Simulation summary

compound, symmetry, system, method, relaxation volume in a 108-site supercell [Å³]
cubic RuSi, #221, Ru vacancy (VRu), r2SCAN meta-GGA, -5.9